First-principles data

Within r²SCAN, a (001) slab of intermetallic MgCr₂Pd₅Pt₄ [P4/mmm] (remark: on the MgPd side of (001), C next to Pd, O to Mg and Pd) is found to have a DFT-r2SCAN reaction barrier for CO₂ dissociation starting from the free molecule and clean surface of 0.17 eV, a CO₂ dissociation barrier relative to the adsorbed molecule at the r2SCAN level of 0.98 eV, an energy of the CO₂ dissociation transition state with the r2SCAN functional of 0.17 eV and an adsorption energy ΔE_ads of CO₂ dissociated into neighboring fragments, calculated with r2SCAN of -0.48 eV.

Within r²SCAN, a (100) slab of Cr₃Te₄ (chromium telluride) [I4̄3m] (remark: on (100), nearest to Cr) is found to have a DFT-r2SCAN reaction barrier for CO₂ dissociation starting from the free molecule and clean surface of 2.53 eV, a CO₂ dissociation barrier relative to the adsorbed molecule at the r2SCAN level of 2.68 eV and an energy of the CO₂ dissociation transition state with the r2SCAN functional of 2.53 eV.

A (010) slab of Pd₅B (palladium boride) [P2₁/c] was studied in r²SCAN (remark: on (010), C next to Pd, O to B), where its DFT-r2SCAN reaction barrier for CO₂ dissociation starting from the free molecule and clean surface equals 0.39 eV, its CO₂ dissociation barrier relative to the adsorbed molecule at the r2SCAN level equals 0.60 eV and its energy of the CO₂ dissociation transition state with the r2SCAN functional equals 0.39 eV.

Within r²SCAN, a (112) slab of Ni₄H₃ (nickel hydride) [I4/mmm] (remark: on (112), nearest to Ni) is found to have a DFT-r2SCAN reaction barrier for CO₂ dissociation starting from the free molecule and clean surface of 0.27 eV.